[HSE] BaSr2CaMg4Co4Ge8 (I4/mmm): volume = 20.1 Å³/atom
[r²SCAN] cubic CoNi3Se4 (No. 215), biaxially strained by -0.5% in the (110) plane: density of states within about 0.2 eV of the Fermi level = 0.615 states/eV per atom, spin polarisation near the Fermi level = 49.12 %, largest spin moment on one atom = 1.663 μB, orbital moment of the most magnetic element = 0.064 μB, energy relative to the unstrained cell = 0.256 meV/atom, mean in-plane stress, positive in tension = -0.435 GPa
[GGA-PBEsol] rhombohedral MgZnSSe (No. 160), biaxially strained by -1% in the (10-10) plane (remark: without LO-TO splitting): top optical phonon = 355 cm-1
[PET-OMat-S (machine-learned potential)] trigonal Fe2Ni (No. 164), -3% biaxial strain in (11-20), no Poisson relaxation: energy relative to the unstrained cell = 25.15 meV/atom, mean in-plane stress, positive in tension = -11.22 GPa